Computed values

Task: estimate the Boltzmann equation in the hybrid HSE06 result for V6BiLuLa4O24 (space group #22).
Answer: ratio of the best direction's lattice thermal conductivity to the worst's at 300 K by the Boltzmann equation in HSE06 1.50, lattice thermal conductivity in its worst direction at 300 K by the Boltzmann equation in HSE06 1.34 W/(m K), mean width of the phonons, as a share of their frequency, in HSE06 at 300 K 4.4 % and mean lattice thermal conductivity in HSE06 at 300 K 1.57 W/(m K)

Q: What does Boltzmann equation in the hybrid HSE06 give for SnCuF6 (space group #2) (remark: without scattering by spins)?
A: The ratio of the best direction's lattice thermal conductivity to the worst's at 300 K by the Boltzmann equation in HSE06 is 2.11, the lattice thermal conductivity in its worst direction at 300 K by the Boltzmann equation in HSE06 is 1.75 W/(m K) and the mean lattice thermal conductivity in HSE06 at 300 K is 2.8 W/(m K).

Task: estimate the Boltzmann equation in the hybrid HSE06+D3 result for BeB2CN4 (space group #59) (remark: relaxed again to a b axis 18% shorter than its try's).
Answer: ratio of the best direction's lattice thermal conductivity to the worst's at 300 K by the Boltzmann equation in HSE06 27.93, share of the lattice thermal conductivity that is tunnelling between modes at 300 K by the Boltzmann equation in HSE06 0.90 %, mean width of the phonons, as a share of their frequency, at 300 K by the Boltzmann equation in HSE06 0.65 %, lattice thermal conductivity in its worst direction at 300 K by the Boltzmann equation in HSE06 3.89 W/(m K) and mean lattice thermal conductivity in HSE06 at 300 K 72.7 W/(m K)